Calculated properties

compound, space group, system, functional, remark, result
3C-SiC, F-43m, Ta interstitial (Ta_i), r2SCAN with HSE06 band edges, a lower state may be missing, most positive stable charge state 5 e; lowest thermodynamically stable charge state 0.00 e
TiAl3-type TaPd3, -, -, PBEsol + Boltzmann transport, the same calculation in r2SCAN missed its lab check, "a-axis phonon-limited resistivity at 673 K 21.0 μΩ cm; ρc(673 K), phonon-limited 28.3 μΩ cm; average electrical resistivity over crystal directions at 673 K, phonon scattering only 23.0 μΩ cm"
amorphous InGaZnO4 bearing 6.9 OH groups per square nanometer, -, "N atom (bonded to 2 C and Hf; accepting an H bond from O; one of 2 alike) of intact adsorbed Hf(NMe2)4, adsorption density 0.86 nm⁻²", r2SCAN ΔSCF on r2SCAN+rVV10 geometries, "not checked against measurements; one small patch, and a learned potential made the glass; the surface is metastable, as it has a lower form", N 1s ΔBE (ref.: N bound to 2 C and 1 Hf in gaseous Hf[N(CH3)2]4) -0.46 eV; initial-state component of the N 1s XPS chemical shift with respect to N bonded to 2 C and Hf in gaseous tetrakis(dimethylamido)hafnium 0.59 eV; electronic relaxation contribution to the nitrogen 1s core-electron binding energy shift relative to N bound to 2 C and Hf in gas-phase Hf[N(CH3)2]4 -1.05 eV
the reaction SiCl3F* → SiCl2F* + Cl* on Mo/Si-terminated tetragonal MoSi2(110), -, -, optB88-vdW//rev-vdW-DF2, "the same calculation in rev-vdW-DF2 missed its lab check; the saddle has no imaginary mode on a rigid slab; the barrier may be too low, as DFT didn't follow the whole path", activation energy (Ea) relative to the adsorbed reactant state 0.42 eV; TS energy vs. gas-phase reactant -1.39 eV
gas-phase reaction Al(iPr-amd)(CH3)2 → Al(CH3)3 + CH3CH(CH3)NCNCH(CH3)CH3, -, "iPr-amd: N,N'-diisopropylacetamidinate", transition-state theory on ωB97M-V//PBE0-D3(BJ) with Lindemann falloff, "this method missed its lab check on main-group rates; the saddle lies below the separated products; a bond opens before this saddle, over an unknown barrier", "upper bound on the rate constant as log10(k/s⁻¹), 300 °C, 100 Pa N2 -9.6"
[Zn(C3H4N2)2(H2O)4]²⁺ in aqueous solution, -, "octahedral, singlet, ligand bound by 2 ring N, protonated at ring N ×2; ligand, in any protonation state: imidazole", B3LYP-D4/C-PCM with no outer waters, -, distance from the most positive H to its bonded O atom 0.971 Å; zero-point energy correction 639.6 kJ mol⁻¹; CN_Zn 6
amorphous 1:1:4 indium-gallium-zinc oxide, -, "O atom (bonded to 4 Zn at 1.86 to 2.36 Å), melt-quench model no. 2, without defects", LAK on r2SCAN geometries, such values missed their lab check; a learned potential made the glass, C_Q(¹⁷O) -2.28 MHz
an isolated pair of neutral Cs and Ta atoms, -, "lowest electronic state found, head-on collision, by centre-of-mass energy", scalar-relativistic PBE0, "not checked against measurements; lacks spin-orbit coupling, which matters here", classical turning point at 1 eV 2.348 Å; classical turning point at 3 eV 2.143 Å; classical turning point at 10 eV 1.864 Å; classical turning point at 30 eV 1.593 Å; classical turning point at 100 eV 1.286 Å